Computed values

Formula, Case, Functional, Remark, Total ionization cross section at an incident electron energy of 100 eV [Å²], Total ionization cross section at an incident electron energy of 200 eV [Å²], Total ionization cross section at an incident electron energy of 500 eV [Å²], Total ionization cross section at an incident electron energy of 1000 eV [Å²]
gaseous ZnEtCl, name: chloro(ethyl)zinc, binary-encounter-Bethe (BEB) theory on G0W0 levels//ωB97X-D3(BJ), not checked against measurements, 12.1, 9.90, 6.13, 3.84
gaseous CHF2I, name: difluoroiodomethane, binary-encounter-Bethe (BEB) theory on G0W0 levels//ωB97X-D3(BJ), not checked against measurements, 9.02, 7.37, 4.47, 2.76
gaseous BS, name: boron monosulfide, binary-encounter-Bethe (BEB) theory on G0W0 levels//ωB97X-D3(BJ), not checked against measurements, 5.24, 3.90, 2.18, 1.29
gaseous HCOCl, name: formyl chloride, binary-encounter-Bethe (BEB) theory on G0W0 levels//ωB97X-D3(BJ), not checked against measurements, 6.64, 5.42, 3.25, 1.98
gaseous SnCl4(NMe3), name: tetrachloro(trimethylamine)tin, binary-encounter-Bethe (BEB) theory on G0W0 levels//ωB97X-D3(BJ), not checked against measurements, 27.2, 21.0, 12.1, 7.23
gaseous SiH3(OEt), name: ethoxysilane, binary-encounter-Bethe (BEB) theory on G0W0 levels//ωB97X-D3(BJ), not checked against measurements, 11.3, 8.97, 5.25, 3.18
gaseous GeCl3(SMe), name: trichloro(methanethiolato)germane, binary-encounter-Bethe (BEB) theory on G0W0 levels//ωB97X-D3(BJ), not checked against measurements, 18.8, 14.4, 8.14, 4.86
gaseous NiO2, name: nickel dioxide, binary-encounter-Bethe (BEB) theory on G0W0 levels//ωB97X-D3(BJ), not checked against measurements; a ground state's spin is unsure, 6.61, 6.11, 4.19, 2.73
gaseous GaCl2(dmae), name: dichloro(2-dimethylaminoethoxo)gallium, binary-encounter-Bethe (BEB) theory on G0W0 levels//ωB97X-D3(BJ), not checked against measurements, 23.5, 19.1, 11.5, 7.12
gaseous MoF5(NH2), name: amidopentafluoromolybdenum, binary-encounter-Bethe (BEB) theory on G0W0 levels//ωB97X-D3(BJ), not checked against measurements, 12.6, 11.4, 7.51, 4.77
gaseous GeCl3(dmae), name: trichloro(2-dimethylaminoethoxy)germane, binary-encounter-Bethe (BEB) theory on G0W0 levels//ωB97X-D3(BJ), not checked against measurements, 27.5, 21.6, 12.6, 7.60
gaseous NbCl5(thf), name: pentachloro(tetrahydrofuran)niobium, binary-encounter-Bethe (BEB) theory on G0W0 levels//ωB97X-D3(BJ), not checked against measurements, 33.3, 26.1, 15.1, 9.11